Computed values

| Compound | Symmetry | Case | Method | Remark | Result |
|---|---|---|---|---|---|
| Mn2IrCo2PtAl2 | P-4m2 | Ru-for-Ir substitution, 1 in 4 | DFT-PBEsol | - | average DOS within approximately ±0.4 eV of the Fermi level 0.444 states/eV per atom; DOS spin polarization near EF 72.31 %; cell spin magnetic moment 35.03 Bohr magnetons; maximum spin magnetic moment on a single atom 3.163 Bohr magnetons |
| MgBeZn2O4 | I-42m | (100) surface plane, 11.0 Å film | DFT-PBEsol | - | conduction band minimum below the vacuum level 5.43 eV |
| Ag2Cu5Al5 | P3m1 | - | OFR2 | - | average DOS within approximately ±0.4 eV of the Fermi level 0.327 states/eV per atom |
| ZrCo4P2 | P42/mnm | neutral P-site vacancy, 28-atom cell | DFT-r2SCAN | - | average DOS within approximately ±0.4 eV of the Fermi level 0.815 states/eV per atom; DOS spin polarization near EF -31.52 %; cell spin magnetic moment 17.78 Bohr magnetons; maximum spin magnetic moment on a single atom 1.453 Bohr magnetons |
| Cs4Pb4I7Cl5 | Pm | - | PET-MAD-S 1.6 (machine-learned potential) | - | volume per atom 42.0 A^3/atom |
| VPd2NiGe2 | P21/m | - | DFT-PBEsol | - | volume per atom 13.8 A^3/atom |
| Nb5Cu | P4/mmm | - | DFT-r2SCAN | - | calculated bandgap energy 0.00 eV |
| SrCaNF | R3m | (11-20) surface plane, 10.8 Å film | optB86b-vdW | doubtful: it includes the strain energy of another functional's geometry | surface energy 1.16 J/m^2 |
| In5Ga3 | Fmmm | - | DFT-r2SCAN | - | mass density 6.992 g/cm^3; average nearest-neighbor distance 3.084 Å; lattice parameter a 8.712 Å; cell parameter along the b axis 8.732 Å; c-axis length 9.781 Å; mean separation ⟨d⟩ between indium and its 12 closest neighbors 3.212 Å |
| CrSeBr | P3m1 | neutral Se vacancy, 27-atom cell, from the pure elements | rVV10 | - | formation energy 2.81 eV |
| LiAg2BiCl6 | R3 | - | DFT-PBEsol | - | calculated max. energy gap near EF 2.770 eV; calculated E_LUMO − E_HOMO 2.770 eV |
| CaLa4Te5 | I4/m | I-for-Te substitution (next to 1 Ca and 5 La), 1 in 15 | DFT-HSE06 | doubtful: it includes the strain energy of another functional's geometry | ΔE_sub 1.31 eV |
| CdZn2HgTe4 | I-4 | - | DFT-PBEsol | - | elastic stiffness constant C44 25.30 GPa; Poisson's ratio νH in the Hill approximation 0.322; longitudinal wave speed cL in a polycrystal 3.321 km s⁻¹; polycrystalline transverse sound velocity 1.703 km s⁻¹; ΘD (elastic) 180.8 K |
| Ta2NbP | Cmcm | (010) surface plane, 4.8 Å film | r2SCAN+SOC | - | vacuum work function 4.32 eV |
| Nb4GaSb2 | I4/mcm | (101) surface plane, 11.2 Å film | GAM | doubtful: it includes the strain energy of another functional's geometry | surface energy 1.93 J/m^2 |
| CaIn2Ir4Ge4 | I-42m | (100) surface, 10.3 Å film | r2SCAN+D3(BJ) | - | vacuum work function 4.61 eV |